Calculated properties

| Compound | Space group | Case | Functional | Remark | Calculated surface band gap [eV] |
|---|---|---|---|---|---|
| LiAlSiO₄·H₂O | Pna2₁ | (100) surface, terminated by O over H2O | r2SCAN | - | 4.96 |
| spinel manganese gallate | - | (100) surface, terminated by half a plane of Mn over 2 O | r2SCAN+U | - | 2.12 |
| barium hexatitanate | P1̄ | (111) surface, terminated by O over 2 O and Ti | r2SCAN | - | 3.14 |
| TaCo₂LaBa₂O₈ | P4/mmm | (001) surface, terminated by half a plane of La over 2 O | r2SCAN | The ionisation energy lies outside the usual range, so it may be wrong | 0.17 |
| barium zinc tantalate | P3̄m1 | (0001) surface, terminated by half a plane of Zn over Ba | r2SCAN | - | 3.38 |
| filled skutterudite Fe₄UP₁₂ | - | (110) surface, terminated by half a plane of Fe₂P₂ over 2 P | r2SCAN | - | 0.00 |
| Ru2Ge3 | P-4c2 | (001) surface, ending in half a plane of Ru over 2 Ge | r2SCAN | - | 0.00 |
| CsCN₅ | P2₁/c | (102̄) surface, terminated by half a plane of N over N | r2SCAN | - | 0.82 |
| LiNbO3-type magnesium titanate | R3c | (112̄0) surface, terminated by O over O and O | r2SCAN | - | 3.89 |
| Fe₃CaO₅ | Cmcm | (001) surface, terminated by half a plane of Fe over O | r2SCAN+U | - | 1.51 |
| half-Heusler PtTiGe | - | (100) surface, terminated by half a plane of Pt over TiGe | r2SCAN | - | 0.00 |
| Bi₂HoO₄Br | P4/mmm | (102) surface, terminated by O over O and Bi | r2SCAN | 4f levels left out | 1.84 |
| CuCd₂P₂O₈ | P1̄ | (100) surface, terminated by half a plane of Cu over O | r2SCAN | - | 1.28 |
| cupric oxide | P4₂/mmc | (112) surface, terminated by CuO over CuO | r2SCAN | - | 0.40 |
| MnNaF₄ | P2₁/c | (010) surface, terminated by F over F | r2SCAN+U | - | 2.15 |
| V₂Sr₃H₂O₅ | Immm | (001) surface, terminated by O over Sr | r2SCAN | - | 0.71 |
| cobalt pyroborate | P1̄ | (101̄) surface, terminated by O over CoB | r2SCAN+U | - | 3.16 |
| SrAlO₄B | Pccn | (110) surface, terminated by O over O | r2SCAN | - | 4.46 |
| RbSb2 | C2/m | (100) surface, ending in Rb over Sb | r2SCAN+rVV10 | - | 0.62 |
| Hf2ZrN4 | Cmcm | (001) surface, ending in half a plane of ZrN over N | r2SCAN | - | 0.25 |
| potassium selenate tellurate | C2/c | (111̄) surface, terminated by KO (out of KO₂) over O (out of OSe), Se (out of OSe), O, H, O (out of KO₂) and 2 H | r2SCAN | - | 3.67 |
| HgBeS2 | I-42d | (101) surface, ending in half a plane of S over Hg | r2SCAN | - | 1.09 |
| alpha-strontium cyanamide | Pnma | (010) surface, terminated by SrCN₂ over SrCN₂ | r2SCAN | - | 3.19 |
| CuP₁₀ | P1̄ | (1̄11) surface, terminated by P over 2 Cu | r2SCAN+rVV10 | - | 1.14 |
| AlCdSbSe | R3m | (112̄0) surface, terminated by AlCdSbSe over AlCdSbSe | r2SCAN+rVV10 | - | 0.89 |
| NiNa₃H₅ | Cmcm | (110) surface, terminated by H over Na | r2SCAN | - | 0.28 |
| ordered Hg₀.₂₅Zn₀.₇₅S | Pmn2₁ | (110) surface, terminated by S over Zn and S | r2SCAN | - | 1.75 |
| La2OSe2 | Pnma | (101) surface, ending in Se (out of LaSe) over La (out of LaSe) and Se | r2SCAN+rVV10 | - | 1.90 |
| ZrCuAgTe₃ | C2/m | (201̄) surface, terminated by Te over Te and Zr | r2SCAN+rVV10 | - | 0.38 |
| MnInAlSe4 | I-4 | (001) surface, ending in half a plane of Al over 2 Se | r2SCAN+rVV10 | - | 0.64 |
| C₁₂H₁₀O₂PbS₂ | P2₁/c | (102) surface, terminated by half a plane of H over half a plane of H, half a plane of HC, half a plane of C, half a plane of CS, half a plane of C, half a plane of C, half a plane of O, half a plane of PbH₂C₂, half a plane of O, half a plane of C, half a plane of C, half a plane of CS, half a plane of C, half a plane of HC, half a plane of H, half a plane of H and H | r2SCAN+rVV10 | - | 1.13 |
| arsenopyrite-type RuSbS | - | (001) surface, terminated by Sb over S | r2SCAN | - | 0.00 |